{"compound": "monoclinic SbCl5", "space_group": "P21/c", "system": "at 2 gigapascals", "method": "HISS", "calculated smallest valence-to-conduction band gap at the same k-point [eV]": 3.578, "hole eff. mass (directional harmonic avg.) [m_0]": 2.015}